{"formula": "orthorhombic InAl₂N₃", "sg": "Cmc2₁", "xc": "mBJ", "calculated E_g (mBJ) [eV]": 3.42}
{"formula": "triclinic TiTaSbO₆", "sg": "P-1", "case": "gap: HSE06, wavelength: 365, pitch: 164, height: 292", "xc": "an index that was given by hand", "remark": "with an index that was given by hand", "metalens zone efficiency at 365 nm [%]": 90.4, "real part of the film's complex refractive index at 365 nm": 2.80, "imaginary refractive index k of the film at 365 nm": 0.00}
{"formula": "trigonal BaLa₂O₂", "sg": "P-3m1", "xc": "r2SCAN", "maximum magnetic moment on an individual atom [Bohr magnetons]": 0.21, "saturation magnetization [T]": 0.00, "magnitude of the spin polarization at the Fermi level [%]": 0.00, "energetic preference for ferromagnetism over the lowest-lying alternative ordering [meV per magnetic atom]": -20}
{"formula": "hexagonal tungsten tetraboride", "sg": "P6₃/mmc", "xc": "Meep, on r2SCAN", "wire-grid polarizer extinction ratio at 193 nm [dB]": 32.6, "WGP transmission T (λ = 193 nm) [%]": 24}
{"formula": "monoclinic hafnium dioxide", "xc": "Boltzmann equation in r2SCAN", "wave-like tunneling fraction of the lattice thermal conductivity at 300 K from the Boltzmann transport equation with r2SCAN [%]": 3.00, "ratio of κ_L in the most conductive direction to that in the least conductive at 300 K (Boltzmann transport, r²SCAN)": 1.34, "κ_lat along the lowest-conductivity axis (T = 300 K, BTE, r²SCAN) [W/m-K]": 10.30, "mean phonon Γ/ω (r2SCAN, 300 K) [%]": 1.4, "average lattice thermal conductivity at 300 K (r2SCAN) [W/m-K]": 12.34, "experimental value": "thermal conductivity 1.67 W/(m K) (monoclinic, 311 K)"}
{"formula": "monoclinic ZnSiAsP", "sg": "Cc", "xc": "r2SCAN", "density [g/cc]": 4.12, "formation energy with respect to competing phases [meV atom⁻¹]": 4}
{"formula": "FeSb2O4", "sg": "P42/mbc", "xc": "r2SCAN+U", "maximum magnetic moment on an individual atom [Bohr magnetons]": 3.47, "saturation magnetization [T]": 0.00, "energetic preference for ferromagnetism over the lowest-lying alternative ordering [meV per magnetic atom]": -16, "experimental value": "ordered moment 3.8 μB (for Fe, 4.2 K)"}
{"formula": "orthorhombic HfIr₂", "sg": "Cmmm", "xc": "r2SCAN", "E_form [eV/atom]": -0.92}
{"formula": "chalcopyrite AgAlS2", "sg": "I-42d", "case": "temperature: 300", "xc": "derived from AMSET without the carriers' screening of phonons (r2SCAN's bands fitted to HSE06's, with spin-orbit coupling), and from the phonons' Boltzmann equation (r2SCAN)", "maximum p-type thermoelectric figure of merit at 600 K (κ_L scaled from 300 K)": 0.835}
{"formula": "tetragonal Mg₃₀MnCrO₃₂", "sg": "P4/mmm", "xc": "r2SCAN+U", "remark": "the magnetic order is undecided", "total magnetic moment per atom [μB/atom]": 0.14}
{"formula": "orthorhombic Sr₂PtGa(001)", "sg": "Amm2", "xc": "r2SCAN", "γ_surf [J m-2]": 0.42}
{"formula": "monoclinic SrVO₂(PO₄)", "sg": "P2₁/c", "xc": "Meep, on r2SCAN with the gap of HSE06", "wire-grid polarizer extinction ratio at 365 nm [dB]": 0.0, "WGP transmission T (λ = 365 nm) [%]": 96}
{"formula": "bromellite (beryllia)", "xc": "a photodiode's simulation (drift-diffusion, with HSE06's gap and AMSET on r2SCAN's bands)", "bandwidth × quantum efficiency [GHz]": 0.00, "quantum efficiency at a wavelength of 248 nm [%]": 0.00}
{"formula": "hexagonal Sc₃Ni₂In₃(20-21)", "sg": "P-62m", "case": "spin polarization neglected", "xc": "r2SCAN", "γ_surf [J m-2]": 1.30}
{"formula": "monoclinic Ba₂Ca(BO₃)₂", "sg": "C2/m", "xc": "r2SCAN", "modulus of elasticity in shear [GPa]": 38, "elastic modulus (E) [GPa]": 99}
{"formula": "tetragonal HoMgSn", "sg": "I4/mmm", "xc": "r2SCAN", "hyperbolic bandwidth [eV]": 0.00, "chroma": 4, "L*": 74, "CIELAB red–green component": -3, "CIE 1976 colour parameter b*": 3, "minimum principal-axis plasma energy ħω_p,min [eV]": 2.16}